DFT results

Y4SiTe2S (P2/m) | r2SCAN+rVV10 | Vzz at the Si nucleus 0.25 ×10²¹ V/m² | asymmetry parameter of the electric field gradient at Si 0.84 | Vzz at the S nucleus -0.85 ×10²¹ V/m² | asymmetry parameter of the electric field gradient at S 0.79 | absolute value of the nuclear quadrupole coupling constant of sulfur 1.43 MHz | S NQR frequency ν_NQR (highest line) 0.785 MHz
Zr3Ir2PdAl3 (P-62m) | r²SCAN | Vzz at the Zr nucleus 6.87 ×10²¹ V/m² | asymmetry parameter of the electric field gradient at Zr 0.27 | absolute value of the nuclear quadrupole coupling constant of zirconium 29.3 MHz | Zr NQR frequency ν_NQR (highest line) 8.65 MHz | Vzz at the Pd nucleus 7.88 ×10²¹ V/m² | asymmetry parameter of the electric field gradient at Pd 0.00